ordered InP0.5Sb0.5 (P3m1), (11-20) slab, 6.6 Å film by r2SCAN+rVV10 -> ionisation energy 5.2 eV
ordered HgSe0.5Te0.5 (Pmc21), (110) slab, 3.9 Å film by PBE+D3(BJ) -> ionisation energy 5.2 eV
ordered Ga0.4Al0.6Sb (C2), (100) slab, 9.7 Å film by DFT-PBEsol -> ionisation energy 4.6 eV
CsLaNF (R3m), (11-20) slab, 3.9 Å film by RPBE -> ionisation energy 1.6 eV